1. FeMnCo<sub>2</sub>Ni<sub>8</sub> (No. 162): DFT (r2SCAN) formation energy -0.04 eV atom⁻¹